First-principles data

AuCu5Sn5Bi [P1] by rev-vdW-DF2 => density of states within about 0.4 eV of the Fermi level 0.376 states/eV per atom
BaYCuSe3 [P21/m], (010) surface, 6.1 Å film by r2SCAN => electron affinity 3.16 eV
HfTa5Mo6 [Immm], (001) face, thickness t = 20.4 Å by PBEsol => surface energy 2.94 J/m2
InGaAl3P5 [Imm2], (100) surface, 3.9 Å film by PET-MAD-S 1.6 (machine-learned potential) => surface energy 0.74 J/m2
Sc4Sb3Se [Cmmm], neutral H in an interstitial position (H_i), 32 atoms per supercell, pure elements as reference by MS0 (remark: doubtful: it includes the strain energy of another functional's geometry) => defect formation energy 0.45 eV
Nb3Mo4 [R3m], neutral vacancy on the Nb sublattice (V_Nb) (site 2 of 3), 28-atom host supercell by r2SCAN => density of states within about 0.4 eV of the Fermi level 0.670 states/eV per atom
TiMoAlN [P-3m1], neutral vacancy on the Mo sublattice (V_Mo), 32-atom host supercell by r2SCAN => mean outward shift of the defect site's first shell of neighbours -0.062 Å, largest shift of a host atom 0.167 Å
Mg7CdGe4O16 [P2/m], distant pair by r2SCAN+SOC (remark: doubtful: it includes the strain energy of another functional's geometry) => interaction energy of the pair (negative for attraction) 0.057 eV
La2GeI2 [P-3m1], sheet, 1 layer by r2SCAN+D3(BJ) => cleavage energy 0.20 J/m2
CdSnAsSb [Cc], (010) face, thickness t = 13.4 Å by PBEsol => electron affinity 4.36 eV
TiNi2Al [Fm-3m], Fe-for-Al substitution (Fe_Al), 1 out of 8 by PBEsol => lattice constant a 5.811 Å, mean distance from the doped site to its 8 nearest neighbours 2.582 Å, change in volume per atom -0.762 %
beta-Ti3Au [Pm-3n], Ni substituting for Ti, 1 in 24 by PBEsol => density of states within about 0.4 eV of the Fermi level 1.042 states/eV per atom
Y2SSe2 [Cmcm], Cl substituting for S, 1 in 6 by r2SCAN => lattice constant a 3.946 Å, lattice constant b 13.10 Å, lattice constant c 9.547 Å, mean distance from the doped site to its 4 nearest neighbours 2.827 Å, change in volume per atom -0.240 %
Sc2Ge [P4/nmm] by PBEsol => density of states within about 0.2 eV of the Fermi level 0.804 states/eV per atom, shear modulus (Hill average) 53.93 GPa, Young's modulus (Hill average) 133.1 GPa, elastic constant C11 123.8 GPa, elastic constant C12 60.64 GPa, elastic constant C13 45.78 GPa
Nb3Ir [Pm-3n], Mn substituting for Nb, 1 in 24 by PBEsol => lattice constant a 5.094 Å, mean distance from the doped site to its 14 nearest neighbours 2.932 Å, change in volume per atom -1.090 %
Ir4CuAl5 [P4/mmm], (110) face, thickness t = 6.3 Å by rev-vdW-DF2 => density of states within about 0.2 eV of the Fermi level 0.499 states/eV per atom
Sc3Pd2Al3Si [P-62m], (10-10) surface, 18.4 Å film by BLYP => calculated band gap 0.00 eV
Ca5Mg4Al [P4/mmm], (110) face, thickness t = 8.2 Å by r2SCAN => density of states within about 0.2 eV of the Fermi level 0.787 states/eV per atom
Mg3Au4Zn [P4/mmm], (110) surface, 11.5 Å film by HSE06 => work function 4.28 eV
HfNb2Sn [P21/m], (010) surface, 5.4 Å film by HSE06 => calculated band gap 0.00 eV
Cu3In [P6_3/mmc], (0001) face, thickness t = 6.4 Å by MS-PBEl (remark: doubtful: it includes the strain energy of another functional's geometry) => surface energy 1.07 J/m2
Fe3CoNi12 [Amm2] by r2SCAN => volume 10.8 Å³/atom
Sr2Cu4SnGe3 [P-4m2], neutral vacancy on the Cu sublattice (V_Cu) (site 2 of 3), 30 atoms per supercell, pure elements as reference by OFR2 (remark: doubtful: it includes the strain energy of another functional's geometry) => defect formation energy 0.99 eV
Rb3TaSe2Po2 [Fmm2], (110) face, thickness t = 21.2 Å by HSE12 => ionization energy 5.35 eV
CrN [I4/mmm], Mn-for-Cr substitution (Mn_Cr), 1 out of 16 by vdW-DF-cx (remark: doubtful: it includes the strain energy of another functional's geometry) => substitution energy 0.46 eV
Co3Pd3Ni [R3m], (11-20) face, thickness t = 5.2 Å by r2SCAN => work function 4.51 eV
NbMo3Se4Te4 [P3m1] by rVV10 => energy of formation -0.41 eV/atom
BiInO3 [Pnma] by WC (remark: doubtful: it includes the strain energy of another functional's geometry) => energy of formation -1.42 eV/atom
Na2MnSnO4 [P2/m], neutral H in an interstitial position (H_i), 32-atom host supercell by N12 => density of states within about 0.4 eV of the Fermi level 0.100 states/eV per atom, spin polarisation near the Fermi level -33.75 %, net spin moment of the cell 19.7 μB, largest spin moment on one atom 4.374 μB
Ba2IrPdIn4 [Amm2] by LDA => calculated band gap 0.00 eV
Pt5Ni3Si8 [Pm], neutral vacancy on the Pt sublattice (V_Pt) (site 1 of 5), 32 atoms per supercell, pure elements as reference by r2SCAN+SOC (remark: doubtful: it includes the strain energy of another functional's geometry) => defect formation energy 1.96 eV
Sc3AuGa2 [P4/mmm], (110) face, thickness t = 4.8 Å by PBEsol => work function 3.86 eV